Computed values

r²SCAN gives CuCd2AlS4 (I-4) a shear modulus of 25 GPa and a Young's modulus of 67 GPa.
r²SCAN gives pyrochlore Lu2Ge2O7 (Fd-3m) a net magnetic moment of 0.00 μB/atom.
r²SCAN gives the (021) surface of Sr2Pt4In3 (Cmce) a surface energy of 0.92 J/m2.
r2SCAN+DMFT at 600 K with a fixed double counting, paramagnetic, with an assumed rate for phonons predicts that tetragonal Fe5GeB2 (I4/mcm) has a resistivity at 600 K by DMFT of 139 μΩ cm.